Compound & System & Method & Remark & Wall energy [mJ/m²] & Mean barrier for the wall to move one step, held flat [mJ/m²] \\
\hline
(11$\bar{2}$0) 180° domain wall in wurtzite Al$_{0.833}$B$_{0.167}$N & armchair polarity-inversion boundary, single sample of random alloy occupancy over 240 sites & LDA on r2SCAN+rVV10 geometries & not checked against measurements & 342 & 276 \\